compound & space group & system & functional & result \\
\hline
Mn$_{2}$Co$_{3}$Al & Cmmm & - & r²SCAN & rms group velocity of electrons at the Fermi energy 3.61 10⁵ m/s; ω$_{p}$,a 3.70 eV; b-axis plasma energy ħω_p 2.34 eV; plasma frequency along the c axis 3.62 eV \\
ordered Hf$_{0.5}$Zr$_{1.5}$C & P$\bar{3}$m1 & - & r²SCAN & cell volume per atom 17 Å³ per atom \\
Rh2FeGa & I4/mmm & (112) surface & r²SCAN & E$_{ads}$(O) from r2SCAN 0.13 eV \\
RbAlTe$_{2}$ & C2/c & - & r2SCAN+rVV10 & compression modulus 23 GPa \\